Simulation summary

Within r²SCAN, intermetallic Ba3Zn4Ga2 (space group C2/m) is found to have an imaginary part of the interband dielectric function at 3 eV of 7.2 and an imaginary part of the interband dielectric function at 5 eV of 5.9.
Within r²SCAN, ScRh3C (scandium rhodium carbide) (space group Pm-3m) is found to have an imaginary part of the interband dielectric function at 0.5 eV of 20, an imaginary part of the interband dielectric function at 0.75 eV of 33, an imaginary part of the interband dielectric function at 1 eV of 38, an imaginary part of the interband dielectric function at 1.25 eV of 29, an imaginary part of the interband dielectric function at 1.5 eV of 18 and an imaginary part of the interband dielectric function at 2 eV of 28.
Within r²SCAN, NpOs2Si2 (space group I4/mmm) is found to have an imaginary part of the interband dielectric function at 3 eV of 13 and an imaginary part of the interband dielectric function at 5 eV of 9.7.
Y3Rh4In (space group P4/mmm) was studied in r²SCAN, where its imaginary part of the interband dielectric function at 3 eV equals 10 and its imaginary part of the interband dielectric function at 5 eV equals 9.5.